First-principles data

At the HSE06 on r²SCAN+rVV10 geometries level, a HfS₂/CuBiP₂S₆ heterostructure (monolayer on polar monolayer) (√3×√3 on 1×1 cells, rotated by 30°, the polar layer strained to fit, the polar layer's dipole away from HfS2, which lies on its side without the Cu) (remark: not checked against measurements) shows a ΔEv (HfS₂ edge minus polar-layer edge) of -0.242 eV, a valence-band maximum (VBM) energy of HfS₂ aligned to the vacuum beneath the polar layer of -6.724 eV, a conduction band discontinuity, Ec(HfS₂) − Ec(polar layer) of -1.075 eV and a HfS₂ CBM referenced to the vacuum level on the polar-layer side of -4.628 eV. At the HSE06 on r²SCAN+rVV10 geometries level, monolayer boron phosphide on a polar monolayer of α-In2Se3-type Ga2S3 (2×2 on √3×√3 cells, rotated by 30°, the polar layer strained to fit, the polar layer's dipole towards boron phosphide, which lies on its fourfold side) (remark: not checked against measurements) shows a valence band offset (boron phosphide's edge minus the polar layer's) of 0.596 eV, a valence band edge of boron phosphide relative to the vacuum below the polar layer of -7.060 eV, a conduction band offset (boron phosphide's edge minus the polar layer's) of -0.544 eV and a conduction band edge of boron phosphide relative to the vacuum below the polar layer of -5.727 eV. According to HSE06 on r²SCAN+rVV10 geometries, a GaS/CuGaP₂Se₆ heterostructure (monolayer on polar monolayer) (√3×√3 on 1×1 cells, rotated by 30°, the polar layer strained to fit, the polar layer's dipole towards GaS, which lies on its side with the Cu) (remark: not checked against measurements) has a ΔEv (GaS edge minus polar-layer edge) of -0.857 eV, a valence-band maximum (VBM) energy of GaS aligned to the vacuum beneath the polar layer of -7.029 eV, a conduction band discontinuity, Ec(GaS) − Ec(polar layer) of 0.285 eV and a GaS CBM referenced to the vacuum level on the polar-layer side of -3.902 eV. According to optB86b-vdW, a vertical heterostructure of one HfSe₂ monolayer on one polar α-In₂Se₃-type In₂Te₃ monolayer (2×2 on √3×√3 cells, rotated by 30°, the polar layer strained to fit, the polar layer's dipole towards HfSe2, which lies on its fourfold side) (remark: not checked against measurements; rough, as the gap is nearly or fully closed) has a ΔEv (HfSe₂ edge minus polar-layer edge) of -0.482 eV, a valence-band maximum (VBM) energy of HfSe₂ aligned to the vacuum beneath the polar layer of -6.028 eV, a conduction band discontinuity, Ec(HfSe₂) − Ec(polar layer) of -0.666 eV and a HfSe₂ CBM referenced to the vacuum level on the polar-layer side of -5.549 eV.